Formula; Case; Functional; Remark; Result
a-(HfO2)0.633(Lu2O3)0.19(La2O3)0.076(SiO2)0.101; -; r²SCAN+rVV10; a learned potential made the glass; "harmonic phonon specific heat at 100 K 0.127 J/(g K); harmonic phonon specific heat at 150 K 0.183 J/(g K); harmonic phonon specific heat at 200 K 0.226 J/(g K); harmonic phonon specific heat at 250 K 0.259 J/(g K); harmonic phonon specific heat at 300 K 0.282 J/(g K); harmonic phonon specific heat at 400 K 0.312 J/(g K)"
a-Ge36Te42Se22 (at.%); -; r²SCAN+rVV10; "a learned potential made the glass; this method failed its lab check; its conductivities tend to be low"; Allen-Feldman thermal conductivity at 600 K 0.136 W/mK
a-(Ta2O5)0.439(HfO2)0.561; -; DFT (r2SCAN); a learned potential made the glass; static relative permittivity εr 16.790
a-Zr0.54Y0.46O1.64N0.086; -; r²SCAN+rVV10; a learned potential made the glass; density 5.25 g/cm^3
amorphous Ta55Al30Hf15 oxide; -; DFT (r2SCAN); a learned potential made the glass; static relative permittivity εr 15.887
a-Zr0.54Al0.46O1.057N0.475; -; r²SCAN with HSE06's shift; a learned potential made the glass; "theoretical Tauc-plot optical bandgap 3.732 eV; refractive index at 633 nm 2.221"
a-Zn20Sn20O60 (at.%); substitutional Mg impurity at the Zn site, average over sites; hybrid DFT (HSE06); "this method missed its lab check; a learned potential made the glass; only 3 of 6 sites gave a value"; "unrelaxed charge transition level from E_VBM, +1 → 0 in the +1 geometry 2.05 eV; vertical CTL (+1 → 0) depth from the CBM 0.50 eV"
a-As19Sb31Se50 (at.%); -; r²SCAN with HSE06's shift; a learned potential made the glass; refractive index at 1550 nm 3.470
a-(ZrO2)0.6(BaO)0.4; -; r²SCAN+rVV10; "a learned potential made the glass; this method failed its lab check; its conductivities tend to be low"; "Allen-Feldman thermal conductivity at 100 K 0.360 W/mK; Allen-Feldman thermal conductivity at 150 K 0.474 W/mK; Allen-Feldman thermal conductivity at 200 K 0.554 W/mK; Allen-Feldman thermal conductivity at 250 K 0.609 W/mK; Allen-Feldman thermal conductivity at 400 K 0.692 W/mK; Allen-Feldman thermal conductivity at 500 K 0.717 W/mK"
Ta65Ni35 metallic glass (at.%); -; DFT (r2SCAN); "a learned potential made the glass; this method failed its lab check"; "total thermal conductivity k (100 K) 1.96 W/mK; total thermal conductivity k (150 K) 2.78 W/mK; total thermal conductivity k (200 K) 3.58 W/mK; total thermal conductivity k (250 K) 4.37 W/mK; total thermal conductivity k (400 K) 6.75 W/mK; total thermal conductivity k (500 K) 8.36 W/mK"
amorphous Hf62Si38 oxynitride with 37% N; -; r²SCAN+rVV10; a learned potential made the glass; "harmonic phonon specific heat at 500 K 0.386 J/(g K); harmonic phonon specific heat at 600 K 0.404 J/(g K)"
amorphous Si60Al32Zr8 oxynitride with 51% N; -; r²SCAN+rVV10; a learned potential made the glass; "mean Born effective charge of aluminum 2.81 e; mean Born effective charge of nitrogen -2.34 e; mean Born effective charge of oxygen -2.01 e; mean Born effective charge of silicon 3.21 e; mean Born effective charge of zirconium 4.46 e"
amorphous Si86Ta14 oxynitride with 22% N; -; a learned potential; -; "density 3.204 g/cm^3; atomic number density 70.437 atoms/nm³; average coordination number of the cations 4.116"
a-(In2O3)0.342(GeO2)0.349(SiO2)0.309; -; r²SCAN+rVV10; a learned potential made the glass; density 5.10 g/cm^3
a-Ge33Se67 (at.%); -; r²SCAN+rVV10; a learned potential made the glass; "harmonic phonon specific heat at 500 K 0.317 J/(g K); harmonic phonon specific heat at 600 K 0.319 J/(g K)"
a-(SnO2)0.642(In2O3)0.258(WO3)0.101; -; r²SCAN+rVV10; "a learned potential made the glass; this method failed its lab check; its conductivities tend to be low"; "κAF at 300 K 0.739 W/mK; thermal diffusivity α at 300 K 0.307 mm²/s"